Simulation summary

crystal	functional	remark	log10 of the rate constant of the forward reaction in s⁻¹ at 200 °C	log10 of the rate constant of the forward reaction in s⁻¹ at 300 °C	log10 of the rate constant of the forward reaction in s⁻¹ at 400 °C	log10 of the reverse rate constant in s⁻¹ at 300 °C, per site at unit coverages
RuH(PF$_2$)$_2$(ads) → Ru(PF$_2$)$_2$(ads) + H(ads) on the Ru(0001) surface	harmonic transition-state theory on RPBE//rev-vdW-DF2	no saddle, as the path falls straight to the products	13.0	13.0	12.9	11.5
the reaction SiH2Br* → SiH2* + Br* on Mo(321)	harmonic transition-state theory on RPBE//rev-vdW-DF2	-	9.8	10.3	10.6	-2.7